First-principles data

At the r2SCAN level, trigonal Nb2VN3 in P-3m1 shows a magnetic moment of 0.0 μB/atom.

At the r2SCAN+D4 level, monoclinic Cu2WS7 (111) in Cm (remark: may be polar) shows a surface energy of 0.5 J/m2.

According to r2SCAN+rVV10, monoclinic LiAgAl2Te4 in Pc has a theoretical band gap of 2.4 eV.

According to r2SCAN, tetragonal NaLiHgO2 (101) in P4/nmm has a surface energy of 0.5 J/m2.